Simulation summary

HSE06-D3(BJ)//r2SCAN+rVV10 gives the reaction N-ZrCl3* + NH3 + NH3 → N-ZrCl2(NH2)* + NH3·HCl (co-reactant's ligand exchange; following N-H* + ZrCl4 → N-ZrCl3* + HCl; the grafted Zr is bonded to one N and three NH2 of the surface) on β-Si3N4(0001) with 6.0 NH2 and 6.0 NH per nm² (1.50 nm² cell) (remark: not checked against measurements) an adsorption energy of both molecules together, before reaction, negative if bound of -0.93 eV and a reaction energy ΔE, separated reactants → adsorbed products (before desorption) of -0.38 eV.
rev-vdW-DF2//r2SCAN+rVV10 gives the reaction O-Fe(C5H5)* + H2O + H2O → O-Fe(OH)* + CpH + H2O (co-reactant's ligand exchange; following O-H* + FeCp2 → O-Fe(C5H5)* + CpH; the grafted Fe is bonded to one O and one OH of the surface) on SiO<sub>2</sub>(101) surface (α-cristobalite) bearing 4.9 OH/nm² as single silanols (1.63 nm² supercell) (remark: not checked against measurements) an adsorption energy of both molecules together, before reaction, negative if bound of -1.34 eV, an E(separated products) − E(separated reactants) of 0.26 eV, a reaction energy ΔE, separated reactants → adsorbed products (before desorption) of -1.61 eV and an E<sub>des</sub> (both gaseous products together) of 1.86 eV.
r2SCAN+rVV10 predicts that the etch step (*Ge)2(*GeH)GeF + HF(g) + NH3(g) → (*Ge)2GeF2 + *GeH2 + NH3(g) (HF breaking the Ge-Ge dimer bond, with NH3 as the proton's relay) on (2×1)-reconstructed Ge(100) surface with each dimer atom capped by a single H (cell area 1.28 nm²) (remark: not checked against measurements) has a total binding energy of the two coadsorbed reactants relative to the free molecules and surface (negative if bound) of -1.26 eV.